According to r2SCAN meta-GGA, the (301) surface of Ta11Al4 (P42/mnm) has a work function of 4.24 eV.
At the r2SCAN meta-GGA level, the (0001) surface of Ti2Ni3Zn (P63/mmc) shows a work function of 3.70 eV.